{"compound": "monoclinic F4Na2Ni", "space_group": "Cm", "method": "r²SCAN+rVV10", "remark": "the magnetic order is undecided", "magnetization M [μB per atom]": 0.29}
{"compound": "Cs2Zn2BeSe4", "space_group": "Ibam", "method": "r²SCAN+rVV10", "volume [Å3/atom]": 26.6}